DFT results

amorphous gallium zinc oxide with an atomic Ga:Zn ratio of 1:1, Ga atom (neighbours O at 1.86, 1.86, 1.88 and 2.04 Å; H at 1.77 Å; nearest metal Ga at 2.79 Å; 1.77 Å from the defect) at an O vacancy holding two H (charge +2; as one H on metal and a hydroxyl; the missing O was bonded to 2 Ga and 1 Zn; nearest metals Ga at 1.7 Å, Ga at 1.9 Å, Zn at 2.3 Å, Zn at 2.7 Å and Ga at 3.4 Å)
functional: HSE06 on r2SCAN geometries
remark: such values missed their lab check; a learned potential made the glass
C_Q (e²qQ/h) of ⁷¹Ga: 13.9 MHz
η (EFG): 0.84

Ga2O3 in the amorphous phase, Ga atom (bonded to 4 O; 3.45 Å from the defect) at an O vacancy with one H 2.5 Å away (charge -1; as H on metal; the missing O was bonded to 3 Ga; the metals nearest to the vacant site are Ga at 1.1 Å, Ga at 1.6 Å, Ga at 2.5 Å, Ga at 3.1 Å and Ga at 3.4 Å)
functional: LAK on r2SCAN geometries
remark: such values missed their lab check; a learned potential made the glass; metals trap two of the electrons
C_Q (e²qQ/h) of ⁷¹Ga: 26.4 MHz

amorphous In-Ga-Zn oxide (In:Ga:Zn = 2:3:1), Ga atom (bonded to 4 O at 1.82 to 1.91 Å) (the higher in coupling of 2 such), defect-free, quenched sample 7
functional: r²SCAN
remark: such values missed their lab check; a learned potential made the glass; the sign means little, as η is near 1
C_Q (e²qQ/h) of ⁷¹Ga: 24.6 MHz
η (EFG): 0.90

amorphous gallium zinc oxide with an atomic Ga:Zn ratio of 5:1, Ga atom (bonded to 4 O; 3.17 Å from the defect) at an O vacancy holding two H (charge +2; as one H on metal and a hydroxyl; the missing O was bonded to 3 Ga; nearest metals Ga at 1.9 Å, Ga at 2.0 Å, Ga at 2.1 Å, Zn at 3.0 Å and Ga at 3.1 Å)
functional: r²SCAN
remark: such values missed their lab check; a learned potential made the glass
C_Q (e²qQ/h) of ⁷¹Ga: -7.9 MHz
η (EFG): 0.78